Calculated properties

According to HSE06 with spin-orbit coupling, CuGa2AsSe2 (I-4m2) has a calculated band gap of 0.81 eV.